Simulation summary

| Formula | Symmetry | Case | Method | Remark | Result |
|---|---|---|---|---|---|
| RuRh2Co2Al5 | Cm | germanium incorporated on the aluminum sublattice (Ge(Al)) (next to 6 Al, 3 Co, 4 Rh and 1 Ru), 1 out of 15 | DFT (PBEsol) | doubtful: it relaxed to a cell whose proportions differ from the given one's by over 8% | ΔE_sub 0.97 eV |
| V5Se4 | I4/m | silicon incorporated on the vanadium sublattice (Si(V)) (12-fold site), 20% Si doping | PBEsol+DMFT | - | maximum long-time d-shell magnetic moment in the paramagnetic phase 0.396 Bohr magnetons; largest instantaneous d-shell moment m_inst 1.881 Bohr magnetons |
| M-fergusonite lutetium niobate | - | phosphorus incorporated on the oxygen sublattice (P(O)) (4-fold site), 6.25% P doping | HSE06 hybrid DFT | - | calculated largest eigenvalue gap in the neighborhood of the Fermi level 1.743 eV; calculated HOMO-LUMO energy gap ΔEHL 1.743 eV; total spin magnetic moment of the cell 1 Bohr magnetons; largest local magnetic moment (spin contribution) 0.459 Bohr magnetons |
| SrIn5 | P6/mmm | (10-10) surface, 4.5 Å film | HSE06 hybrid DFT | doubtful | work function Φ 4.12 eV |
| Hf4BiAsP2 | P-6m2 | tantalum incorporated on the hafnium sublattice (Ta(Hf)) (3-fold site), 1 out of 16 | rMS-RPBEl | doubtful: it includes the strain energy of another functional's geometry | ΔE_sub 1.31 eV |
| Sr2CaI6 | - | neutral missing strontium atom (V(Sr)) in a sheet, 45-atom simulation cell | DFT (PBEsol) | - | total spin magnetic moment of the cell 2 Bohr magnetons; largest local magnetic moment (spin contribution) 0.382 Bohr magnetons |
| ZrTi6Sn4 | R-3m | neutral Sn interstitial, 33-atom cell | r2SCAN meta-GGA | - | N(E) within ~0.4 eV of EF 0.863 states/eV per atom |
| ScZrN2 | P4/mmm | molybdenum incorporated on the scandium sublattice (Mo(Sc)), 1 out of 8 | rev-vdW-DF2 | doubtful: it includes the strain energy of another functional's geometry | ΔE_sub 3.55 eV |
| Zr2TiN2(010) surface | C2/m | film thickness 6.9 Å | r2SCAN meta-GGA | - | average nearest-neighbor distance 2.116 angstrom; slab thickness d between the centres of the outermost atoms 4.846 angstrom; shortest nearest-neighbor distance 2.038 angstrom |
| K3Ta2PbO9 | P-3m1 | neutral missing oxygen atom (V(O)) (next to 2 Ta), 30-atom supercell, referenced to the pure elements | mBEEF | doubtful: it includes the strain energy of another functional's geometry | energy of formation -0.01 eV |
| CdTlN3O6 | R3 | selenium incorporated on the oxygen sublattice (Se(O)) (site 1 of 2), 8.33% Se doping | HSE06 hybrid DFT | - | c 9.474 angstrom; average distance from the dopant atom to the nearest neighboring atom 1.844 angstrom; ΔV_atom/V_atom 9.187 % |
| BaPtGa(001) surface | P2_13 | film thickness 13.6 Å | HSE06 hybrid DFT | - | work function Φ 2.88 eV |